With r²SCAN on r²SCAN+rVV10 geometries, we obtain for a freestanding (101)-oriented HfO$_2$ thin film 8 cation layers thick, cut from the ferroelectric orthorhombic Pca2_1 phase (bulk polarization along c, 1×2 supercell, F⁻ bound to the positive termination and F in place of O on the negative one, 3 of each per 73 Å² cell) (remark: not checked against measurements; includes the effect of the field from its faces' net charge) an excess energy per surface area (mean of both faces, relative to the crystal and free HF and H2O at 0 K) of 0.906 J/m², an energy relative to the bulk monoclinic (P21/c) phase and free HF and H2O at 0 K of 319.0 meV per cation and an energy change from the bare film (per pair of charges put on the faces, taking up HF and giving off H2O, negative if favorable) of -3.611 eV.
With r²SCAN on r²SCAN+rVV10 geometries, we obtain for a freestanding (001)-oriented ZrO$_2$ thin film 8 cation layers thick, cut from the ferroelectric orthorhombic Pca2_1 phase (polar c axis, 2 H$_2$O adsorbed on each surface per 27 Å² cell, surfaces labeled by the as-cut polarization) (remark: not checked against measurements; the film left that phase as it relaxed, and what it became depends on the search) an excess energy per surface area (mean of both faces, relative to the crystal and free H2O at 0 K) of -0.165 J/m² and an energy relative to the bulk monoclinic (P21/c) phase and free H2O at 0 K of 15.6 meV per cation.
Calculations on a freestanding (101)-oriented Hf$_{0.5}$Zr$_{0.5}$O$_2$ thin film 8 cation layers thick, cut from the ferroelectric orthorhombic Pca2_1 phase (polar axis [001], Hf planes alternating with Zr planes, O → 2 F substitution at a coverage of 3 per 37 Å² on each surface) with r²SCAN on r²SCAN+rVV10 geometries (remark: not checked against measurements; includes the effect of the field from its faces' net charge) yield an excess energy per surface area (mean of both faces, relative to the crystal and free HF and H2O at 0 K) of -0.976 J/m², an energy relative to the bulk monoclinic (P21/c) phase and free HF and H2O at 0 K of -225.6 meV per cation and an energy change from the bare film (per O replaced by 2 F, taking up HF and giving off H2O, negative if favorable) of -2.241 eV.